{"formula": "AlN", "case": "Pd incorporated on the Al sublattice, charge +2, spin 1/2, about Cs symmetry, nucleus: Al with 4 N at 1.86 to 1.94 Å, 3.14 Å from the atom with the most spin, mean of 4 alike", "xc": "PBEsol on HSE06 geometries", "quadrupole coupling eQVzz/h of ²⁷Al [MHz]": 7.19, "net spin on the atom (in its Voronoi cell) [electrons]": 0.001}
{"formula": "theta-Al2O3", "case": "Hf incorporated on the Al sublattice, charge 0, spin 1/2, on the Al site with 6 O at a mean 1.93 Å, about Cs symmetry, nucleus: Al with 6 O at 1.84 to 2.00 Å, 4.39 Å from the atom with the most spin", "xc": "r2SCAN on HSE06 geometries", "remark": "the sign means little, as η is near 1", "quadrupole coupling eQVzz/h of ²⁷Al [MHz]": 4.14}